Computed values

Ca2RhIn8 (P4/mmm), neutral In vacancy (V_In) (site 3 of 3), 33-atom host supercell
functional: PBEsol
density of states within about 0.4 eV of the Fermi energy: 0.428 states/eV per atom

SrCrF5 (C2/c), neutral F interstitial, 28-atom cell
functional: r²SCANh
calculated max. energy gap near E_F: 2.606 eV
calculated energy gap between occupied and unoccupied states: 0.494 eV
net spin magnetic moment per cell: 11 Bohr magnetons
largest on-site spin moment: 2.538 Bohr magnetons

Ru5Rh (R32)
functional: r²SCAN
atomic volume: 13.5 Å³ per atom

In5AlN5As (P3m1)
functional: M05
remark: doubtful
calculated max. energy gap near E_F: 0.759 eV
calculated energy gap between occupied and unoccupied states: 0.759 eV

CaLaCuTe3 (P21/m), (010) surface, 8.6 Å film
functional: r²SCAN
electron affinity (EA): 3.18 eV

Hf6FeNi(100) (I4/mmm), t_film = 4.5 Å
functional: r²SCAN
surface energy per unit area: 1.71 J/m^2

KHfO3 (C2/m)
functional: r²SCAN
remark: doubtful
conduction-band effective mass: 2.25 mₑ

Ba2CuZn3Sn4 (C222), Ge substituting for Sn (Ge_Sn) (site 1 of 3), 1/12 substitution
functional: r²SCAN+SOC
substitution energy E_sub: 0.25 eV

Zr6C5O (C2/m), neutral C vacancy (V_C) (site 2 of 3), relative to the pure elements, supercell of 36 atoms
functional: r²SCAN+SOC
remark: doubtful: it includes the strain energy of another functional's geometry
defect formation energy: 1.90 eV

Mg4Pt3(0001) (R-3m), t_film = 21.2 Å
functional: r²SCAN
surface energy per unit area: 0.98 J/m^2

Y3CoTe (P21/m)
functional: LDA
remark: doubtful: it includes the strain energy of another functional's geometry
ΔH_f: -0.69 eV per atom

Y6ZnGeN8 (P-42m)
functional: HSE12s
calculated max. energy gap near E_F: 1.571 eV
calculated energy gap between occupied and unoccupied states: 1.571 eV

Cu3O2F2(010) (P21/c), t_film = 9.0 Å
functional: HSE06
VBM depth below vacuum: 7.01 eV

IrNi3 (P4/mmm), In substituting for Ir (In_Ir), 1/8 substitution
functional: r²SCAN
substitution energy E_sub: -0.09 eV

SbSeCl (P63mc)
functional: HSE06+D3(BJ)
calculated max. energy gap near E_F: 1.360 eV
calculated energy gap between occupied and unoccupied states: 1.360 eV

Ti3MoRh (Cmcm), (001) surface, 4.4 Å film
functional: r²SCAN+SOC
remark: doubtful: it includes the strain energy of another functional's geometry
surface energy per unit area: 2.19 J/m^2

1T-titanium disulfide (P-3m1), Ce substituting for Ti (Ce_Ti), 1/9 substitution
functional: rVV10
density of states within about 0.4 eV of the Fermi energy: 0.245 states/eV per atom

Mg6AuGa (I4/mmm), (100) surface, 4.9 Å film
functional: PET-MAD-S 1.6 (machine-learned potential)
surface energy per unit area: 0.69 J/m^2

lead sulfite(010) (P21/m), t_film = 5.3 Å
functional: r²SCAN
electron affinity (EA): 2.63 eV

Zr3FeAl3Si2 (P-62m)
functional: WC
density of states within about 0.4 eV of the Fermi energy: 0.645 states/eV per atom

Rb4SSe (R-3m)
functional: PBEsol
conduction-band effective mass: 0.32 mₑ

iron disilicide (Cmce), Mn substituting for Fe (Mn_Fe) (site 1 of 2), 1/8 substitution
functional: RS-DDH
remark: doubtful
calculated max. energy gap near E_F: 0.695 eV
experiment: undoped FeSi2 (β, Cmce): band gap = 0.86 eV (77 K, indirect, optical measurements)

CrRh5 (P-62m)
functional: HSE12s
calculated band gap: 0.00 eV

Mg5Ni (P-62m), Ca substituting for Mg (Ca_Mg) (next to 10 Mg and 2 Ni), 1/30 substitution
functional: r²SCAN+rVV10
substitution energy E_sub: 0.61 eV